First-principles data

Formula; Symmetry; Method; Result
YAgGa; C2/m, no. 12; DFT-r2SCAN; cell volume per atom 21 Å³/atom
tin(II) bromide (SnBr₂); Pnma, no. 62; DD-RSH-CAM with spin-orbit coupling; calculated lowest direct band-to-band transition energy minus band gap in DD-RSH-CAM 0.00 eV
KCaGeS₃; Cm, no. 8; DFT-r2SCAN; cell volume per atom 27 Å³/atom
K₃CrO(CO₃)₂; Cmmm, no. 65; r²SCAN+U; "maximum atomic magnetic moment μ_max 2.21 Bohr magnetons; magnetisation μ0M 0.00 T; energy by which FM order is favored over the best competing order -144.3 meV per magnetic atom"
AgFe3Se5; Cm; DFT-HSE06; calculated E_gap 1.3 eV
TiHgB; P-3m1; DFT-PBE; "ρ 9.97 g/cm3; energy relative to the most stable decomposition products 16 meV per atom; E_coh 4.45 eV/atom; electronic density of states at the Fermi level N(EF) 0.25 per eV per atom"
HfZr₂; P6/mmm, no. 191; DFT-r2SCAN; formation energy from the elements 0.0 eV/atom
beta-hafnium nitride bromide; R3̄m, no. 166; DFT-HSE06; net magnetic moment μ 0.0 μ_B/atom
NaBaW2O6; P4/mmm; DFT-r2SCAN; "ρ 8.31 g/cm3; energy relative to the most stable decomposition products 107 meV per atom; E_coh 6.05 eV/atom; electronic density of states at the Fermi level N(EF) 0.23 per eV per atom"
Bi₂CoMnO₆; R3, no. 146; DFT-r2SCAN; "maximum atomic magnetic moment μ_max 2.58 Bohr magnetons; magnetisation μ0M 0.00 T; energy by which FM order is favored over the best competing order -7 meV per magnetic atom"
MgIn₂S₂; P3̄m1, no. 164; r²SCAN+rVV10; "ρ 4.74 g/cm3; E_coh 3.51 eV/atom; electronic density of states at the Fermi level N(EF) 0.147 per eV per atom"
ordered Cd₀.₅Zn₀.₅I₂; Pm, no. 6; r²SCAN+rVV10; net magnetic moment μ 0.0 μ_B/atom